Simulation summary

compound  space group  method  result
Ge2S16Se13W8  P-1  r2SCAN+rVV10  volume 22.0 Å3/atom
Ga2N4SnZn  Cmc2_1  DFT-HSE06  theoretical smallest valence-to-conduction band separation at the same k-point 2.05 eV; theoretical Eg (with SOC) 2.05 eV
Ba2CuPd10S2Sb12Sc12  P-4m2  DFT-r2SCAN  density 6.54 g/cm³; ΔE vs. competing phases 39 meV/atom; cohesive energy 4.63 eV per atom; N(EF) 0.14 per eV per atom
CdLa2P4  P2_1  DFT-r2SCAN  theoretical Eg 0.30 eV